Calculated properties

Q: What does PET-OMAD-S (machine-learned potential) give for ZnCa$_2$Sr (space group No. 99)?
A: The softest optical mode frequency at q = 0 (negative if unstable) is 76.96 cm-1.

Task: estimate the SevenNet-l3i5 (machine-learned potential) result for Y$_2$BaS$_3$ (space group No. 164).
Answer: softest optical mode frequency at q = 0 (negative if unstable) 75.10 cm-1